Computed values

r2SCAN meta-GGA run on Zr substituting for Ni at the Σ5 (310)[001] symmetric tilt grain boundary in NiAl with the CsCl structure, Ni substitutional site, 0.7 Å off the boundary plane, 1 solute/0.78 nm² (remark: not checked against measurements) finished: segregation energy from a substitutional site in bulk NiAl (negative if bound) = -2.49 eV
GGA-PBEsol run on S substituting for Ni at the coincidence interface of NiAl(110) with bcc Ta(110), interfacial solute density of one atom per 0.70 nm², 2:3 surface cells in coincidence at 0°, tantalum layer strained by 0.1% and 0.1% (remark: not checked against measurements; an idealized interface, with no sites tried inside the Ta; the solute relaxes over 1 Å off that site) finished: segregation energy from a substitutional site in bulk NiAl (negative if bound) (most stable site) = -2.30 eV